chalcopyrite AgAlSe2 (I-42d), Fe substituting for Al, 1 in 8 / HSE06 / theoretical widest gap near the Fermi level 1.763 eV / theoretical gap between filled and empty levels 1.763 eV / net spin moment of the cell 5 μB / largest spin moment on one atom 3.893 μB; vs measured: undoped AgAlSe2 (chalcopyrite, I-42d): band gap = 2.55 eV
AgAlO2 (P63/mmc), Fe_Al defect, 1 in 8 / r²SCAN+rVV10 / theoretical widest gap near the Fermi level 1.225 eV / theoretical gap between filled and empty levels 1.225 eV; vs measured: undoped AgAlO2 (orthorhombic β, Pna21): band gap = 2.95 eV
Eu2S4Si (P21/m) / HSE06 / theoretical widest gap near the Fermi level 1.588 eV / theoretical gap between filled and empty levels 1.588 eV / largest spin moment on one atom 6.933 μB
AuO8RbS2 (P-1) / HSE06 / theoretical widest gap near the Fermi level 3.646 eV / theoretical gap between filled and empty levels 3.646 eV